Relaxed structures from a DFT study of the aqueous equilibrium [Ru(C2H7NO)(H2O)4]²⁺ + H2O ⇌ [Ru(C2H7NO)(OH)(H2O)4]⁺ + H⁺; ligand, in any protonation state: ethanolamine

They can include metastable forms and fragments. Learned potentials proposed many of the starting structures.

A dissolved species (2 C, 16 H, 1 N, 6 O and 1 Ru atoms, charge +1, singlet), relaxed in B3LYP-D4 in a continuum of water:
26
pbc="F F F"
Ru 0.319 -0.039 0.829
N -1.491 -0.188 -0.246
C -1.506 -0.597 -1.673
C -0.876 0.434 -2.603
O 0.521 0.627 -2.407
H -2.076 -0.851 0.271
H -1.986 0.708 -0.169
H -0.985 -1.562 -1.759
H -2.548 -0.75 -2.002
H -1.03 0.093 -3.639
H -1.406 1.398 -2.49
O -0.2 -1.94 1.805
O 0.711 1.778 -0.136
O 2.189 0.11 1.972
O -0.773 1.122 2.281
O 1.405 -1.166 -0.652
H 0.181 -2.708 1.347
H 0.107 -2.021 2.722
H 1.613 2.076 0.05
H 0.645 1.193 -1.56
H 2.083 -0.037 2.926
H 2.608 0.984 1.901
H -0.419 1.064 3.183
H -0.693 2.062 2.041
H 2.363 -1.131 -0.501
H 1.244 -0.659 -1.493

A dissolved species (2 C, 14 H, 1 N, 5 O and 1 Ru atoms, charge +1, singlet), relaxed in B3LYP-D4 in a continuum of water:
23
pbc="F F F"
Ru -0.28 -0.373 0.4
N 1.271 -0.287 -1.003
C 1.149 1.011 -1.723
C 0.726 2.064 -0.705
O -0.427 1.648 -0.018
H 1.293 -1.058 -1.677
H 2.176 -0.321 -0.521
H 0.365 0.894 -2.488
H 2.092 1.279 -2.228
H 1.579 2.235 -0.008
H 0.551 3.026 -1.228
O -1.703 -0.693 -1.182
O 1.181 -0.006 1.945
O -1.902 -0.323 1.895
O -0.106 -2.541 0.842
H -2.568 -1.009 -0.873
H -1.883 0.169 -1.597
H 1.119 0.898 2.296
H 1.083 -0.584 2.719
H -2.057 0.57 2.243
H -2.761 -0.6 1.538
H -0.028 -3.098 0.051
H -0.87 -2.901 1.322

A dissolved species (2 C, 14 H, 1 N, 5 O and 1 Ru atoms, charge +1, singlet), relaxed in B3LYP-D4 in a continuum of water:
23
pbc="F F F"
Ru 0.349 0.621 0.17
N 0.769 -1.344 -0.425
C -0.437 -1.937 -1.056
C -1.659 -1.578 -0.24
O -1.694 -0.134 -0.143
H 1.556 -1.409 -1.077
H 1.039 -1.911 0.386
H -0.527 -1.522 -2.071
H -0.355 -3.033 -1.137
H -1.595 -2.007 0.773
H -2.576 -1.937 -0.729
O 0.431 -0.028 2.217
O 2.291 1.295 0.445
O -0.129 2.687 0.762
O 0.364 1.238 -1.895
H -2.354 0.129 0.517
H -0.204 0.414 2.804
H 1.306 0.205 2.572
H 2.905 0.828 -0.139
H 0.718 3.133 0.938
H -0.631 2.77 1.589
H 0.942 2.005 -2.041
H -0.509 1.516 -2.22

A dissolved species (2 C, 16 H, 1 N, 6 O and 1 Ru atoms, charge +1, singlet), relaxed in B3LYP-D4 in a continuum of water:
26
pbc="F F F"
Ru 0.045 0.118 0.95
N 1.028 -0.668 -0.744
C 0.296 -0.889 -2.016
C -0.132 0.405 -2.7
O -1.097 1.164 -1.978
H 1.84 -0.074 -0.949
H 1.432 -1.566 -0.462
H 0.941 -1.439 -2.722
H -0.579 -1.521 -1.804
H 0.762 1.027 -2.893
H -0.568 0.142 -3.676
O -0.929 0.978 2.728
O 1.957 0.568 1.833
O 0.149 2.017 0.071
O -1.931 -0.184 0.146
O 0.02 -1.903 1.813
H -0.37 2.649 0.589
H 2.672 -0.062 1.643
H -0.07 -1.913 2.78
H -0.521 0.717 3.569
H -1.878 0.231 -0.758
H -1.862 0.719 2.812
H -0.716 -2.449 1.492
H -0.611 1.633 -1.201
H -2.148 -1.118 -0.004
H 2.27 1.419 1.48

A dissolved species with 12 outer waters (2 C, 38 H, 1 N, 17 O and 1 Ru atoms, charge +1, singlet), relaxed in B3LYP-D4 in a continuum of water:
59
pbc="F F F"
Ru 0.196 0.207 0.261
N 1.767 0.494 -1.099
C 1.516 1.753 -1.851
C 0.832 2.752 -0.925
O -0.321 2.149 -0.363
H 1.883 -0.279 -1.76
H 2.657 0.569 -0.594
H 0.849 1.516 -2.693
H 2.453 2.166 -2.26
H 1.533 3.062 -0.127
H 0.555 3.658 -1.495
O -1.053 -0.604 -1.322
O 1.441 1.032 1.817
O -1.503 0.088 1.686
O 0.816 -1.807 0.875
H -1.823 -1.062 -0.911
H -1.465 0.162 -1.798
H 1.126 1.885 2.214
H 1.591 0.424 2.588
H -1.791 1.02 1.836
H -2.255 -0.368 1.233
H 0.667 -2.542 0.22
H 0.351 -2.062 1.703
O 0.651 -3.772 -0.942
H -0.203 -4.23 -0.971
H 0.676 -3.216 -1.765
O -1.737 2.813 1.665
H -1.191 2.694 0.813
H -2.495 3.372 1.441
O 0.699 -1.969 -2.95
H -0.003 -1.458 -2.488
H 0.32 -2.226 -3.821
O -0.476 -1.836 3.3
H -0.997 -1.097 2.905
H -1.113 -2.442 3.705
O 0.586 3.357 2.935
H -0.349 3.296 2.617
H 0.536 3.275 3.899
O 1.996 -0.698 3.841
H 1.153 -1.199 3.817
H 2.61 -1.221 3.283
O -2.145 1.731 -2.077
H -1.41 2.013 -1.412
H -1.994 2.217 -2.9
O -3.306 -1.182 0.115
H -3.895 -1.917 0.34
H -3.875 -0.456 -0.255
O -4.49 1.024 -0.895
H -3.699 1.356 -1.39
H -5.184 0.915 -1.562
O 4.13 0.775 1.033
H 3.25 1.076 1.344
H 4.087 -0.189 1.207
O 3.427 -1.873 1.71
H 3.819 -2.754 1.615
H 2.524 -1.93 1.31
O -0.269 -2.742 -5.452
H -0.737 -3.592 -5.422
H -0.917 -2.124 -5.825

A dissolved species with 12 outer waters (2 C, 40 H, 1 N, 18 O and 1 Ru atoms, charge +1, singlet), relaxed in B3LYP-D4 in a continuum of water:
62
pbc="F F F"
Ru -0.384 0.356 0.188
N 0.754 -0.364 -1.442
C 0.152 -0.654 -2.764
C -0.292 0.594 -3.516
O -1.363 1.298 -2.897
H 1.54 0.276 -1.595
H 1.196 -1.226 -1.116
H 0.89 -1.174 -3.398
H -0.698 -1.338 -2.617
H 0.573 1.27 -3.649
H -0.627 0.287 -4.519
O -1.493 1.107 1.948
O 1.492 0.792 1.177
O -0.373 2.276 -0.723
O -2.297 0.026 -0.772
O -0.411 -1.66 1.038
H -0.993 2.865 -0.265
H 2.169 0.054 1.108
H -0.305 -1.657 2.029
H -0.897 1.14 2.731
H -2.178 0.293 -1.719
H -2.258 0.532 2.189
H -1.305 -2.048 0.868
H -0.988 1.8 -2.097
H -2.589 -0.907 -0.724
H 1.889 1.576 0.72
O 2.075 2.858 -0.451
H 2.238 3.78 -0.205
H 1.056 2.752 -0.596
O 1.632 -3.315 0.376
H 0.814 -2.799 0.591
H 1.55 -4.163 0.837
O -4.464 1.447 0.27
H -4.013 2.267 0.566
H -3.751 0.974 -0.215
O 3.393 1.573 -2.442
H 2.818 1.605 -3.221
H 2.92 2.103 -1.75
O -2.971 -2.319 0.479
H -3.418 -1.768 1.167
H -3.417 -3.179 0.472
O -3.799 -0.363 2.202
H -4.341 -0.415 3.003
H -4.235 0.303 1.61
O 3.288 -1.149 1.006
H 2.779 -1.982 0.892
H 3.709 -1.009 0.12
O 0.589 1.011 3.693
H 0.98 1.652 4.305
H 1.114 1.043 2.853
O -2.606 3.426 1.047
H -2.714 4.122 1.712
H -2.17 2.674 1.516
O 4.273 -0.894 -1.543
H 3.897 -0.061 -1.91
H 3.712 -1.627 -1.884
O -0.095 -1.632 3.708
H 0.638 -2.204 3.983
H 0.219 -0.712 3.87
O 2.757 -3.164 -2.146
H 2.056 -3.075 -2.808
H 2.286 -3.276 -1.287
